Simulation summary

With optB88-vdW, we obtain for Ta5TiIn2 (I4/mmm) (remark: doubtful: it includes the strain energy of another functional's geometry) an energy of mixing from Ti3In and Ta3In in the P4/mmm structure of 51.83 meV/atom.